Simulation summary

| compound | system | method | remark | result |
|---|---|---|---|---|
| H/Si0.5Ge0.5(100)-(2×1) with 1 H on every dimer atom | reaction Si-H* + InMe3 → Si-InMe2* + CH4 (ligand exchange on a hydrogen-ended surface), 1.22 nm² cell | rev-vdW-DF2//r2SCAN+rVV10 | not checked against measurements; one random arrangement of the alloy | adsorption energy before reaction (negative if bound) -0.46 eV; reaction energy ΔE, separated reactants → separated products -1.23 eV; reaction energy excluding product desorption (separated reactants to adsorbed products) -1.35 eV; energy cost of desorbing the gaseous product from the surface 0.13 eV |
| amorphous SiO2 surface bearing 4.1 OH per square nanometer | etch step (*O)SiF3 + Cl2(g) → *OCl + SiClF3(g) (Cl2 breaking the last Si-O back bond; once the site has reacted with 2 HF), at the Si that starts bonded to F at 1.56, F at 1.57, F at 1.57 and O at 1.60 Å, whose 1.60 Å bond breaks, 1.45 nm² cell | HSE06-D3(BJ)//r2SCAN+rVV10 with a CCSD(T) cluster correction | not checked against measurements; one patch of a glass that a learned potential made; one site of one small amorphous model; the surface is metastable, as it has a lower form | reactant adsorption energy (negative if bound) -0.25 eV; overall reaction energy (isolated reactants to isolated products) 1.59 eV; final-state energy relative to the separated reactants (products still adsorbed) 1.39 eV; energy required to desorb the volatile reaction product 0.20 eV |
| (2×1)-reconstructed Ge(100) surface with each dimer atom capped by a single F | etch step (*Ge)2(*GeF)GeF + F2(g) → (*Ge)(*GeF)GeF2 + *GeF (F2 breaking the Ge-Ge back bond), 1.28 nm² cell | HSE06-D3(BJ)//r2SCAN+rVV10 | not checked against measurements | reactant adsorption energy (negative if bound) -0.04 eV; E(product) − E(separated reactants) -5.47 eV |
| otherwise H-saturated Si(110) | reaction SiHCl3(g) → SiCl3* + H* (dissociative adsorption) at two top atoms that face each other across a trough (bare Si and bare Si), 1.25 nm² cell | HSE06-D3(BJ)//r2SCAN+rVV10 | not checked against measurements | adsorption energy before reaction (negative if bound) -0.51 eV; energy of the product relative to the separated reactants -2.54 eV |
| chlorinated monoclinic HfO2(-111), with 9.2 Cl per nm² | ligand transfer Cl* + CF3COOH → CF3COO* + HCl, which hands CF3COO to a top Hf atom (originally bonded to 4 O and 3 Cl), 1.31 nm² cell | RPBE//r2SCAN+rVV10 | not checked against measurements; includes the strain of a crowded layer | adsorption energy before reaction (negative if bound) 0.05 eV; reaction energy from the separated reactants to the separated products, in the surface's lowest form found 0.19 eV |
| amorphous InGaZnO4 with 6.9 OH per nm² | reaction O-HfCl3* + H2O → O-HfCl2(OH)* + HCl (co-reactant's ligand exchange; following O-H* + HfCl4 → O-HfCl3* + HCl; the grafted Hf is bonded to one O and one OH of the surface), 1.16 nm² cell | rev-vdW-DF2//r2SCAN+rVV10 | not checked against measurements; one patch of a glass that a learned potential made; other bonds change too; the reference surface relaxed to a lower form | adsorption energy before reaction (negative if bound) -1.10 eV; reaction energy ΔE, separated reactants → separated products 0.31 eV; reaction energy excluding product desorption (separated reactants to adsorbed products) -0.27 eV; energy cost of desorbing the gaseous product from the surface 0.58 eV |
| clean anatase TiO2 (001) slab | etch step CH2F2(g) → CH2 (on 2 O) + 2 F (each on 1 Ti), with the surface's Ti-O and Ti-O parted (CH2F2 breaking its C-F bond), 1.28 nm² cell | ωB97M-V//r2SCAN+rVV10 | not checked against measurements; the surface is metastable, as it has a lower form | adsorption energy before reaction (negative if bound) -0.70 eV; E(product) − E(separated reactants) -4.29 eV |
| bare GaAs(001)-c(4×4)α | reaction PH2C(CH3)3(g) → PHC(CH3)3* + H* (dissociative adsorption; PHC(CH3)3 goes to the Ga atom and H to the As atom) at the two atoms of one dimer (bare Ga and bare As), the dimer is the middle one of its block, 1.28 nm² cell | r2SCAN+rVV10 | not checked against measurements | adsorption energy before reaction (negative if bound) -1.35 eV; energy of the product relative to the separated reactants -0.69 eV |
| hydroxylated rutile-SnO2(110) carrying 4.7 terminal OH nm⁻² and 4.7 bridging OH nm⁻² | reaction O-Sn(iPr)(NMe2)2* + H2O → O-Sn(iPr)(NMe2)(OH)* + HNMe2 (co-reactant's ligand exchange; following O-H* + Sn(iPr)(NMe2)3 → O-Sn(iPr)(NMe2)2* + HNMe2; the grafted Sn is bonded to one O of the surface), 1.29 nm² cell | RPBE//r2SCAN+rVV10 | not checked against measurements; sensitive to the slab's thickness | adsorption energy before reaction (negative if bound) -0.26 eV |
| AlN(10-10) surface with one NH2 bonded to each topmost Al atom and one H to each topmost N atom | reaction N-H* + Si2Cl6 → N-Si(SiCl3)Cl2* + HCl (first ligand exchange; SiCl3 = trichlorosilyl), 0.93 nm² cell | r2SCAN+rVV10 | not checked against measurements | reactant adsorption energy (negative if bound) -1.40 eV; overall reaction energy ΔE (isolated reactants → isolated products) -0.35 eV; reaction energy at the best site found, after byproduct desorption and relative to the separated reactants -0.56 eV; energy change on going from infinitely separated reactants to surface-bound products, before any desorb -1.91 eV; ΔE for desorption of the volatile product 1.57 eV |
| β-Si3N4(0001) with 6.0 NH2 and 6.0 NH per nm² | reaction N-SiHCl2* + H → N-SiCl2* + H2 (hydrogen abstraction by a radical; following N-H* + SiHCl3 → N-SiHCl2* + HCl; the grafted Si is bonded to one NH of the surface), 1.50 nm² cell | RPBE//r2SCAN+rVV10 | not checked against measurements; no other adsorption site was searched | reactant adsorption energy (negative if bound) 0.11 eV |
| clean AlSb (110) | reaction H2S(g) → SH* + H* (dissociative adsorption; SH goes to the Al atom and H to the Sb atom) at two bonded surface atoms (bare Al and bare Sb), 1.61 nm² cell | HSE06-D3(BJ)//r2SCAN+rVV10 | not checked against measurements | adsorption energy before reaction (negative if bound) -1.10 eV; energy of the product relative to the separated reactants -0.87 eV |
| bare zinc-blende ZnS(110) | etch step HCl(g) → Cl (on 1 Zn) + H (on 1 S), with the surface's Zn-S parted (HCl splitting its H-Cl bond, starting over Zn and S), 1.22 nm² cell | r2SCAN+rVV10 | not checked against measurements | reactant adsorption energy (negative if bound) -0.60 eV; E(product) − E(separated reactants) -0.23 eV; ΔE_min of the same dissociation, separated reactants → lowest product found, any bonding -0.53 eV |
| clean amorphous Al2O3 surface | etch step *AlCl + HCl(g) → *AlCl-Cl + H (on 1 Cl) (HCl splitting its H-Cl bond; once the site has reacted with 1 HCl), at a site with one Al that starts bonded to O at 1.71, O at 1.79, O at 1.82 and Cl at 2.11 Å, 1.11 nm² cell | HSE06-D3(BJ)//r2SCAN+rVV10 | not checked against measurements; one patch of a glass that a learned potential made | reactant adsorption energy (negative if bound) -0.56 eV |
| hydroxylated monoclinic ZrO2(-111), with 4.5 bridging OH per nm² | reaction O-H* + Ta(NtBu)(NEt2)3 → O-Ta(NtBu)(NEt2)2* + HNEt2 (first ligand exchange), 1.33 nm² cell | RPBE//r2SCAN+rVV10 | not checked against measurements | adsorption energy before reaction (negative if bound) 2.04 eV; reaction energy ΔE, separated reactants → separated products -0.08 eV; E(separated products, best site found) − E(separated reactants) -0.11 eV; reaction energy excluding product desorption (separated reactants to adsorbed products) 1.06 eV; energy cost of desorbing the gaseous product from the surface -1.14 eV |
| unpassivated NiO(100) surface | etch step CH3F(g) → CH3 (on 1 Ni) + F (on 1 Ni) (CH3F breaking its C-F bond), 1.38 nm² cell | r2SCAN+rVV10 | not checked against measurements; no Hubbard U | adsorption energy before reaction (negative if bound) -0.49 eV; E(product) − E(separated reactants) 0.47 eV |
| clean Al(111) | reaction AlMe2(OiPr) → AlMe(OiPr)* + Me* (dissociative adsorption), 1.10 nm² cell | r2SCAN+rVV10 | not checked against measurements | adsorption energy before reaction (negative if bound) -1.61 eV; energy of the product relative to the separated reactants -1.07 eV; reaction energy at the most stable site found, from separated reactants to product -1.25 eV |
| LiF(100) | ligand transfer F* + SiHCl(CH3)2 → Cl* + SiHF(CH3)2, which hands Cl to a top Li atom (originally bonded to 5 F), 1.18 nm² cell | HSE06-D3(BJ)//r2SCAN+rVV10 | not checked against measurements | adsorption energy before reaction (negative if bound) -0.57 eV; E(adsorbed products) − E(separated reactants) 0.24 eV; reaction energy from the separated reactants to the separated products, in the surface's lowest form found -0.20 eV |
| otherwise H-covered Ge(001)-2×1 | reaction SnH4(g) → SnH3* + H* (dissociative adsorption; SnH3 goes to the Sn atom and H to the Ge atom) at the two atoms of one dimer (bare Ge and bare Sn), 2.56 nm² cell | r2SCAN+rVV10 | not checked against measurements | adsorption energy before reaction (negative if bound) -0.55 eV; reaction energy at the most stable site found, from separated reactants to product -1.85 eV |
| bare TiN film surface, (100) orientation | reaction TiCl4 → TiCl3* + Cl* (dissociative adsorption), 1.16 nm² cell | r2SCAN+rVV10 | not checked against measurements | adsorption energy before reaction (negative if bound) -4.39 eV |
| hydroxylated β-Ga2O3(010) with a terminal-OH coverage of 5.8 per nm² and a bridging-OH coverage of 5.8 per nm² | reaction O-GaEt2* + O3 → O-GaEt(OOOEt)* (oxidant's insertion; following O-H* + GaEt3 → O-GaEt2* + C2H6; the grafted Ga is bonded to one O and one OH of the surface), 1.37 nm² cell | r2SCAN+rVV10 | not checked against measurements; an electron probably moves on adsorption; its electronic state is in doubt; the surface has already gained unpaired spins | adsorption energy before reaction (negative if bound) -1.51 eV |
| (100) HfF4 | ligand transfer F* + CCl4 → Cl* + CFCl3, which hands Cl to a top Hf atom (originally bonded to 6 F), 1.52 nm² cell | HSE06-D3(BJ)//r2SCAN+rVV10 | not checked against measurements | adsorption energy before reaction (negative if bound) -0.39 eV; overall reaction energy, separated reactants to separated products -0.03 eV; E(adsorbed products) − E(separated reactants) -0.05 eV; desorption energy of the gaseous reaction product 0.02 eV |